Computed values

Within HSE, GeSi3O8 in P3221 is found to have a calculated lowest direct bandgap of 7.03 eV and a calculated band gap with SOC of 6.97 eV.